## amorphous SiO2 with 4.1 F per nm², ligand transfer F* + Ga(NMe2)3 → NMe2* + GaF(NMe2)2, which hands NMe2 to a top Si atom (originally bonded to 3 O and 1 F), 1.45 nm² cell
RPBE//r2SCAN+rVV10 results
remark: r2SCAN+rVV10 missed its lab check on barriers; a lower path may exist; one patch of a glass that a learned potential made; other bonds change too; the saddle may be that of another motion; the surface is metastable, as it has a lower form
overall barrier (largest rise from any state to a later one, desorption included): 1.27 eV